Li$_{13}$Ti$_{15}$C$_{135}$ (space group Cmmm) by r2SCAN → ΔE$_{f}$ -0.2 eV/atom